First-principles data

r2SCAN+rVV10 run on (101)-oriented α-cristobalite SiO2 with surface concentrations of 2.4 × 10¹⁴ OSi(CH3)3/cm² and 2.4 × 10¹⁴ OH/cm², Cl atom (in a molecule with no bond to the surface; bonded to 3 F) of intact adsorbed ClF3, coverage 0.61 per nm² (remark: one of several forms of this termination; at best metastable, as a reacted form is lower) finished: Cl-F bond length (min) = 1.63 Å, longest Cl–F bond length = 1.78 Å, Δz above the uppermost heavy atom of the adsorbate-free surface = -1.3 Å